Calculated properties

Compound, Space group, System, Method, Remark, Result
alpha-aluminum(III) oxide, R-3c, "Ni_Al, charge +1, atom: Ni with 6 O at 1.88 to 1.90 Å, part of the defect", HSE06 ΔSCF on r2SCAN geometries, "such values missed their lab check, which had only other elements", Ni 2p binding energy minus that of interstitial nickel in charge state 0 9.09 eV
baddeleyite-type hafnium(IV) oxide, -, "Ni_i, charge 0, atom: Ni with 4 O at 1.87 to 2.31 Å and 5 Hf at 2.59 to 2.75 Å, part of the defect", HSE06 ΔSCF on r2SCAN geometries, "such values missed their lab check, which had only other elements", Ni 2p binding energy minus that of interstitial nickel in charge state +2 -5.31 eV